W₃Ge (C2/m, monoclinic), spin-unpolarized by DFT (r2SCAN) -> ΔE_f 0.13 eV/atom
Ni2SiTe4 (R-3m) by r²SCAN+rVV10 -> ΔE_f -0.21 eV/atom
LaSc₃O₆ (P2₁/c, monoclinic) by DFT (r2SCAN) -> ΔE_f -3.80 eV/atom
Ag₃AuTe₂ (I4₁32, cubic) by r²SCAN+rVV10 -> ΔE_f -0.08 eV/atom
FeGe₄As (P3m1, trigonal) by DFT (r2SCAN) -> ΔE_f 0.14 eV/atom
Na2CoO3 (Cmc21) by r²SCAN+U -> ΔE_f -1.38 eV/atom
Au₄Bi₂S (C2/m, monoclinic) by r²SCAN+rVV10 -> ΔE_f -0.06 eV/atom
KWO₃ (Pm-3m, cubic) by DFT (r2SCAN) -> ΔE_f -2.33 eV/atom